At the r2SCAN+rVV10 level, CdO (100) with a B₄C (010) overlayer shows a work of separation per unit area of 3.26 J/m^2, a d_min (film–substrate) of 1.39 Å and an interfacial dipole of 0.91 eV.
According to r2SCAN+rVV10, Li₃PO₄ (100) with a Hf₂S (0001) overlayer (remark: this method failed a lab check: work of separation) has a work of separation per unit area of 0.88 J/m^2.
At the r2SCAN+rVV10 level, Ba₂OTe (001) with a Ca₄Bi₂O (001) overlayer shows a work of separation per unit area of 0.41 J/m^2, a d_min (film–substrate) of 3.25 Å and an interfacial dipole of 0.86 eV.
At the r2SCAN+rVV10 level, cubic ZnS (100) with a Sr₂Sn (001) overlayer shows a work of separation per unit area of 1.38 J/m^2, a d_min (film–substrate) of 2.53 Å and an interfacial dipole of -1.74 eV.
According to r2SCAN+rVV10, Fm-3m HoS(100) on Fm-3m ScAs(100) has a work of separation per unit area of 1.92 J/m^2, a d_min (film–substrate) of 2.73 Å and a work function difference (HoS minus ScAs) of -1.96 eV.
At the r2SCAN+rVV10 level, Cu₂O (111) with a Ti₃SiC₂ (0001) overlayer (remark: this method failed a lab check: work of separation) shows a work of separation per unit area of 5.46 J/m^2.
At the r2SCAN+rVV10 level, ScPdSb (110) with a HfSiO₄ (101) overlayer shows a work of separation per unit area of 1.39 J/m^2, a d_min (film–substrate) of 2.11 Å and an interfacial dipole of -1.62 eV.
At the r2SCAN+rVV10 level, Pmn21 Cu2MgSiSe4(010) on Imma SiB3(110) shows a work of separation per unit area of 1.19 J/m^2, a d_min (film–substrate) of 2.02 Å and an interfacial dipole of 0.24 eV.
At the r2SCAN+rVV10 level, the WO₃ (010) (monoclinic tungsten trioxide type)/Pt (001) interface (remark: this method failed a lab check: a work of adhesion's change between two substrates) shows an interface separation energy of 0.59 J/m^2, a work of adhesion Wad (at most 2γ_metal) of 0.59 J/m^2 and a contact angle θ of 140 degrees.
According to r2SCAN+rVV10, HfO₂ (001) [Pbca] with a K₂PtCl₆ (100) overlayer has a work of separation per unit area of 0.35 J/m^2, a d_min (film–substrate) of 2.53 Å and an interfacial dipole of -2.06 eV.
At the r2SCAN+rVV10 level, ZnSe₂ (110) with a Gd₂O₃ (110) overlayer shows a work of separation per unit area of 0.83 J/m^2, a d_min (film–substrate) of 1.86 Å and an interfacial dipole of -1.30 eV.
According to r2SCAN+rVV10, tetragonal HfO₂ (001) with a BaSrTi₂O₆ (110) [perovskite (100)] overlayer has a work of separation per unit area of 1.63 J/m^2, a d_min (film–substrate) of 1.92 Å and an interfacial dipole of -0.89 eV.
According to r2SCAN+rVV10, CdBr₂ (0001) [4H polytype] with a KBiS₂ (112̄0) overlayer has a work of separation per unit area of 0.20 J/m^2, a d_min (film–substrate) of 3.39 Å and an interfacial dipole of 0.01 eV.
At the r2SCAN+rVV10 level, the V-terminated V₃Si (001) (A15 type)/Cu₃Au (111) interface shows an interface separation energy of 3.49 J/m^2, a work of adhesion Wad (at most 2γ_metal) of 3.26 J/m^2, a contact angle θ of 0 degrees and an interfacial distance of 1.15 Å.
At the r2SCAN+rVV10 level, BiOF (001) with a PtGe (001) overlayer (remark: this method failed a lab check: work of separation) shows a work of separation per unit area of 0.54 J/m^2.
According to r2SCAN+rVV10, InGaP₂ (001) [zincblende (100)] with a LaN (100) overlayer has a work of separation per unit area of 1.52 J/m^2 and a d_min (film–substrate) of 2.35 Å.